Simulation summary

ordered LiZnAs$_{0.5}$P$_{0.5}$ (#115); MACE-MPA-0 (machine-learned potential); ΔH$_{mix}$ relative to LiZnP (F$\bar{4}$3m) and LiZnAs (F$\bar{4}$3m) 1.810 meV/atom